Calculated properties

SrZn2Sb2 (space group P-3m1), neutral Sr vacancy (V_Sr), pure-element reservoirs, 30-atom supercell by PBEsol -> defect formation energy 3.31 eV